Computed values

r²SCAN gives an O atom (bonded to 2 In and 2 Zn; 3.66 Å from the defect) at interstitial H (charge +1; as a hydroxyl; nearest metals Zn at 2.3 Å, Zn at 2.3 Å, Zn at 2.6 Å, Zn at 2.6 Å and In at 2.8 Å) in non-crystalline InGaZnO$_4$ (remark: not checked against measurements; a learned potential made the glass; without the cell's charged background, about 0.2 eV higher per unit of positive charge; with the core hole its sign may differ) an O 1s binding energy shift without final-state effects, relative to the O average in the defect-free film of 0.48 eV and an O 1s binding energy shift without final-state effects, relative to the same atom in the absence of the defect of 0.04 eV.